According to DFT (r2SCAN), the (112̄0) surface of calcium cadmium arsenide CaCd₂As₂ in No. 164 (atoms: as cut) has a semilocal ionisation energy of 3.95 eV and a semilocal electron affinity of 3.08 eV.
According to r2SCAN+rVV10, lead sesquioxide(0 1 0) surface in No. 31 has a semilocal ionisation energy of 5.14 eV and a semilocal electron affinity of 3.82 eV.